DFT results

When a (0001) slab of Cr3Nb9S16 (space group P-3m1) is calculated with the study of adsorption in HSE06 (starting from r2SCAN's structures), the DFT-HSE06 adsorption energy of atomic carbon is 3.98 eV.